DFT results

Formula, Symmetry, Case, Functional, Result
WMo2VS8, Pm, -, PBE+D3(BJ), calculated VBM–CBM gap 0.0 eV
Ge5SiN8, F-43m, +3% uniaxial strain along [111], PBE+D3(BJ), electron effective mass 0.39 m0